Crystal	System	Functional	Remark	Energy of the initial state relative to the neutral dangling bond alone and H2O in the gas [eV]
near-interface Ga dangling bond backed by three As, HfO₂ on GaAs(110)	1.0 Å into the GaAs from interface 2, the lower (110) face of GaAs against HfO2, total charge 0, reaction: Ga• + H2O → Ga-OH + H	HSE06	one path at one site in one model; the dangling bond's spin starts on another atom; the released atom ends up bonded, not free; the reactants have a lower arrangement; not checked against measurements	0.18